Computed values

We ran PBEsol on the (11-20) facet of InAl3PAs3 [P3m1] (10.1 Å slab) and found that its EA is 4.00 eV.